{"formula": "Cr_1 on monolayer MoTe₂", "xc": "r2SCAN+rVV10", "distance to the nearest Te atom (at the easiest hop's saddle) [Å]": 2.81, "height above the clean surface's outermost atom (at the easiest hop's saddle) [Å]": 2.16, "Bader charge (at the easiest hop's saddle) [e]": 0.38, "magnitude of its Hirshfeld spin moment (at the easiest hop's saddle) [μB]": 5.10}